{"formula": "Y₈CTe₄S₃", "sg": "No. 166", "xc": "r2SCAN", "centroid of the occupied Te 5p PDOS (EF = 0) [eV]": -3.90, "number of electrons in occupied 3p states per S atom": 4.6, "centroid of the occupied S 3p PDOS (EF = 0) [eV]": -5.49}
{"formula": "La₆Sb₅Te", "sg": "No. 12", "xc": "r²SCAN+rVV10", "centroid of the occupied Sb 5p PDOS (EF = 0) [eV]": -2.17, "number of electrons in occupied 5s states per Te atom": 1.6, "centroid of the occupied Te 5s PDOS (EF = 0) [eV]": -11.82, "number of electrons in occupied 5p states per Te atom": 4.5, "centroid of the occupied Te 5p PDOS (EF = 0) [eV]": -3.58}